crystal, symmetry, case, method, remark, result
zincite (ZnO), -, "complex formed by a H interstitial defect and a S substitutional on O, charge +1, atom: Zn with 3 O at 1.88 to 2.39 Å, 1 S at 2.22 Å and 2 Zn at 2.71 to 2.72 Å, 2.2 Å from the defect", DFT-r2SCAN, -, ground-state Bader charge of Zn 1.13 e; Bader charge difference Δq of Zn (defective minus pristine crystal) -0.14 e
InGaZnO4, P2/m, "complex formed by a missing O atom and a Zn-on-Ga antisite, Ga/Zn row ordering, q = -1, O site with 2 × Ga at 1.88–2.15 Å and 2 × Zn at 1.97 Å", DFT-r2SCAN, -, Bader partial charge q on one zinc atom lying 0.8 Å from the defect center 1.05 e; ⟨q_Bader⟩ over 2 Zn atoms at 2.1 Å from the defect centre 0.88 e; Bader partial charge q on one oxygen atom lying 2.2 Å from the defect center -1.30 e; Bader partial charge q on one oxygen atom lying 2.4 Å from the defect center -1.28 e; ⟨q_Bader⟩ over 2 O atoms at 2.6 Å from the defect centre -1.29 e; Bader partial charge q on one gallium atom lying 2.7 Å from the defect center 1.87 e
clean Ru(0001), -, "Zn atom (in C2H5Zn; bonded to C, and to 3 Ru of the surface) of the adsorbed product of the step ZnEt2 → ZnEt* + Et*, at a coverage of 0.99/nm²", r2SCAN on r2SCAN+rVV10 geometries, the product may have lower forms, ground-state Bader charge of Zn 0.48 e; atoms-in-molecules (AIM) charge on Zn with the core vacancy present and its charge counted 0.75 e; increase in the adsorbate's Bader electron population with the core hole (an overestimate of the charge transfer) 0.78